Crystal; Method; Remark; Result
SiH₂N(CH₃)₂(a) → N(CH₃)₂(a) + SiH₂(a) at the Si-terminated MoSi₂(112) surface, tetragonal polymorph; harmonic transition-state theory on rev-vdW-DF2; this method missed its lab check on barriers; "log10 k_fwd (s⁻¹) at 200 °C 8.5; log10 k_fwd (s⁻¹) at 300 °C 9.3; log10 k_fwd (s⁻¹) at 400 °C 9.9; log10 of the backward rate constant in site⁻¹ s⁻¹ at 300 °C and unit coverages 8.4"
reaction CuCl* + H* → Cu* + HCl* on Al-terminated θ-CuAl2(001); harmonic transition-state theory on r²SCAN+rVV10//rev-vdW-DF2; "the same calculation in rev-vdW-DF2 missed its lab check on barriers; a lower minimum lies just before the saddle"; "log10(kf/s⁻¹) at 200 °C, per site at unit coverages -4.4; log10(kf/s⁻¹) at 300 °C, per site at unit coverages -1.2; log10(kf/s⁻¹) at 400 °C, per site at unit coverages 1.0"